First-principles data

2H-MoSe$_2$:Nb (P63/mmc, [Nb] = 5.0×10²⁰ cm⁻³, 3.12% of Mo sites) (bulk layered structure, periodically repeated neutral impurities, r2SCAN+rVV10 lattice of the pure host, spin-orbit coupling not included) was studied in r²SCAN on r²SCAN+rVV10 geometries (remark: the same calculation in HSE06 missed its lab check; the sampled k-points may miss some valleys), where its optical effective mass of the holes equals 1.04 m_e and its unscreened plasma energy equals 0.820 eV.
4H-SiC (P63mc) doped with boron to 3.0×10²¹ cm⁻³ (6.25% of the silicon sites) (neutral impurity under periodic boundary conditions, hexagonal-layer site surrounded by 4 C, site-symmetry group 3m, cell held at the undoped r2SCAN lattice, without spin-orbit coupling) was studied in r2SCAN (remark: the same calculation in HSE06 missed its lab check; another form is close in energy, and other methods may prefer it), where its optical effective mass of the holes equals 1.16 m_e and its unscreened plasma energy equals 1.90 eV.
Within r²SCAN on r²SCAN+rVV10 geometries, Nb-substituted 2H-WSe$_2$ (P63/mmc, 12.5% of the W sublattice, 2.0×10²¹ dopants/cm³) (bulk layered structure, periodically repeated neutral impurities, r2SCAN+rVV10 lattice of the pure host, spin-orbit coupling not included) (remark: the same calculation in HSE06 missed its lab check; the sampled k-points may miss some valleys) is found to have an optical effective mass of the holes of 0.949 m_e and a unscreened plasma energy of 1.71 eV.
Within LAK on r²SCAN geometries, Si3Ge (P-4m2) with Ga on 3.12% of the Ge sites (3.8×10²⁰ cm⁻³) (ordered alloy, periodic array of neutral dopants, at the undoped r2SCAN lattice, no spin-orbit coupling) (remark: the same calculation in HSE06 missed its lab check) is found to have an optical effective mass of the holes of 0.348 m_e and a unscreened plasma energy of 1.22 eV.
Within r2SCAN, Si$_3$Ge (P-4m2) doped with indium to 7.5×10²⁰ cm⁻³ (2.08% of the silicon sites) (ordered alloy, periodic array of neutral dopants, site beside 2 Si and 2 Ge, at the undoped r2SCAN lattice, site symmetry mm2, no spin-orbit coupling) (remark: the same calculation in HSE06 missed its lab check; another form is close in energy, and other methods may prefer it) is found to have an optical effective mass of the holes of 0.360 m_e and a unscreened plasma energy of 1.70 eV.
Within r2SCAN, B-doped 3C-SiC (F-43m) with 6.25% of the C sites substituted (3.0×10²¹ cm⁻³) (periodic dopants in charge state q = 0, undoped lattice parameters from r2SCAN, w/o SOC) (remark: the same calculation in HSE06 missed its lab check; the mass is rough, as the band is strongly mixed) is found to have an optical effective mass of the holes of 0.728 m_e and a unscreened plasma energy of 2.39 eV.
2H-MoS$_2$:Ta (P63/mmc, [Ta] = 7.7×10²⁰ cm⁻³, 4.17% of Mo sites) (bulk layered structure, periodically repeated neutral impurities, r2SCAN+rVV10 lattice of the pure host, spin-orbit coupling not included) was studied in HSE06 on r²SCAN+rVV10 geometries (remark: this method missed its lab check), where its optical effective mass of the holes equals 0.808 m_e and its unscreened plasma energy equals 1.15 eV.
Si$_3$Ge (P-4m2) doped with indium to 1.9×10²⁰ cm⁻³ (1.56% of the germanium sites) (periodically doped ordered alloy, neutral impurities, r2SCAN cell parameters from before doping, excluding SOC) was studied in r2SCAN (remark: the same calculation in HSE06 missed its lab check; the mass is rough, as the band is strongly mixed), where its optical effective mass of the holes equals 0.334 m_e and its unscreened plasma energy equals 0.882 eV.
heavily aluminum-doped SiGe (F-43m, 1.5×10²¹ dopant atoms/cm³ on 6.25% of the germanium sites) (periodically doped ordered alloy, neutral impurities, r2SCAN cell parameters from before doping, excluding SOC) was studied in HSE06 on r²SCAN geometries (remark: this method missed its lab check), where its optical effective mass of the holes equals 0.352 m_e and its unscreened plasma energy equals 2.39 eV.
Si$_3$Ge (P-4m2) doped with aluminum to 7.5×10²⁰ cm⁻³ (2.08% of the silicon sites) (ordered alloy, periodic array of neutral dopants, site beside 2 Si and 2 Ge, at the undoped r2SCAN lattice, site symmetry mm2, no spin-orbit coupling) was studied in TASK on r²SCAN geometries (remark: the same calculation in HSE06 missed its lab check; another form is close in energy, and other methods may prefer it), where its optical effective mass of the holes equals 0.322 m_e and its unscreened plasma energy equals 1.80 eV.
Within HSE06 on r²SCAN+rVV10 geometries, P-substituted 2H-WS$_2$ (P63/mmc, 6.25% of the S sublattice, 2.3×10²¹ dopants/cm³) (bulk layered structure, periodically repeated neutral impurities, r2SCAN+rVV10 lattice of the pure host, spin-orbit coupling not included) (remark: this method missed its lab check) is found to have an optical effective mass of the holes of 0.725 m_e and a unscreened plasma energy of 2.09 eV.
2H-WSe2 (P63/mmc) with V on 3.12% of the W sites (5.0×10²⁰ cm⁻³) (bulk layered crystal, periodic array of neutral dopants, at the undoped r2SCAN+rVV10 lattice, no spin-orbit coupling) was studied in TASK on r²SCAN+rVV10 geometries (remark: the same calculation in HSE06 missed its lab check; the sampled k-points may miss some valleys), where its optical effective mass of the holes equals 0.884 m_e and its unscreened plasma energy equals 0.887 eV.